| Compound | Symmetry | System | Theory | Remark | Result |
|---|---|---|---|---|---|
| RhAl | Pm-3m, no. 221 | one P atom captured by the Rh monovacancy, P with 8 Al and 6 Rh neighbors | r2SCAN+rVV10 on rescaled r2SCAN geometries | not checked against measurements; the small cell strains the interstitial, raising its energy | interstitial P–vacancy binding energy without zero-point correction (positive = attractive) 4.19 eV; P–vacancy binding energy (relative to interstitial P, positive for attraction, with r2SCAN ZPE correction) 4.24 eV |
| Ru2Al3 | I4/mmm | P trapped at a vacancy of Ru, P next to 4 Ru and 5 Al, one Al atom moved from its own site to a site of Ru | r2SCAN+rVV10 on rescaled r2SCAN geometries | not checked against measurements | interstitial P–vacancy binding energy without zero-point correction (positive = attractive) 4.55 eV; P–vacancy binding energy (relative to interstitial P, positive for attraction, with r2SCAN ZPE correction) 4.57 eV |
| Mo3Al | Pm-3n, no. 223 | one P atom captured by the Mo monovacancy, 11 Mo and 1 Al neighbouring P, after migration of one Al from its own sublattice to that of Mo | RPBE on rescaled r2SCAN geometries | not checked against measurements | interstitial P–vacancy binding energy without zero-point correction (positive = attractive) 6.20 eV; P–vacancy binding energy (relative to interstitial P, positive for attraction, with r2SCAN ZPE correction) 6.23 eV |
| TiN | Fm-3m, no. 225 | one P atom captured by the Ti monovacancy, P adjacent to 3 N | r2SCAN | not checked against measurements; the small cell strains the interstitial, raising its energy | interstitial P–vacancy binding energy without zero-point correction (positive = attractive) 5.09 eV; binding energy Eb between the vacancy and the P interstitial (zero-point vibrations included, positive if binding is favourable) 5.11 eV |